At the r²SCAN level, Pd2ZnZr3 (P4mm, #99) shows a log moment slope with log volume of 2.18 and a hydrostatic bulk modulus of 130 GPa.

According to r²SCAN+rVV10, CuSb4Y2 (P-4m2, #115) has a plasma frequency of 5.21 eV, a rms Fermi velocity of 9.02 ×10⁵ m/s, a resistivity times mean free path of 17.7 ×10⁻¹⁶ Ω m², a lowest plasma frequency of 2.18 eV, a highest plasma frequency of 6.19 eV and a resistivity times mean free path along best axis of 12.9 ×10⁻¹⁶ Ω m².